Calculated properties

Q: What does r²SCAN give for orthorhombic PtNiMg2Ca5Ba3 in No. 44?
A: The density is 3.66 g/cm³, the energy above competing phases is 77 meV/atom, the cohesive energy is 2.72 eV/atom and the states at Fermi level is 0.79 per eV per atom.

Q: What does r²SCAN give for monoclinic lanthanum tantalate (LaTaO4) in No. 15?
A: The density is 7.70 g/cm³, the energy above competing phases is 19 meV/atom and the cohesive energy is 7.38 eV/atom.

Q: What does r2SCAN+rVV10 give for B2 InLa?
A: The density is 6.92 g/cm³, the energy above competing phases is 21 meV/atom, the cohesive energy is 4.08 eV/atom and the states at Fermi level is 0.41 per eV per atom.

Task: estimate the r²SCAN result for tetragonal Os2RuZr6 in No. 140.
Answer: density 9.28 g/cm³, energy above competing phases 42 meV/atom, cohesive energy 6.67 eV/atom and states at Fermi level 0.76 per eV per atom

Q: What does r2SCAN+rVV10 give for tetragonal ordered PtSe0.5S0.5 in No. 132?
A: The density is 10.47 g/cm³ and the cohesive energy is 4.92 eV/atom.

Q: What does r2SCAN+U give for monoclinic Ti2YSrO6 in No. 7?
A: The density is 5.17 g/cm³ and the energy above competing phases is 25 meV/atom.

Task: estimate the rev-vdW-DF2 result for triclinic PdRb6Ge2S8 in No. 2.
Answer: density 3.33 g/cm³ and energy above competing phases 6 meV/atom

Task: estimate the r2SCAN+rVV10 result for rhombohedral ErTlSe2 in No. 166.
Answer: density 7.85 g/cm³ and energy above competing phases -55 meV/atom
In experiments on ErTlSe2 (monoclinic), the density is 7.56 g/cm³ (X-ray).

Q: What does r²SCAN give for orthorhombic NiY2B10 in No. 55?
A: The density is 4.51 g/cm³, the energy above competing phases is -25 meV/atom, the cohesive energy is 6.31 eV/atom and the states at Fermi level is 0.16 per eV per atom.

Q: What does r2SCAN+rVV10 give for rhombohedral RhScO3 in No. 161?
A: The density is 5.91 g/cm³, the energy above competing phases is 23 meV/atom and the cohesive energy is 6.12 eV/atom.

Q: What does r2SCAN+U give for hexagonal silver titanate (Ag2TiO3) in No. 173?
A: The density is 6.50 g/cm³ and the energy above competing phases is -9 meV/atom.

Task: estimate the optB86b-vdW result for rhombohedral ordered Ta0.5Nb0.5S2 in No. 160.
Answer: density 5.76 g/cm³, energy above competing phases 6 meV/atom and states at Fermi level 0.86 per eV per atom